Simulation summary

IrZnIn2 (P42/mnm) was studied in DFT-r2SCAN, where its shear elastic modulus equals 58 GPa and its Young's modulus E equals 148 GPa.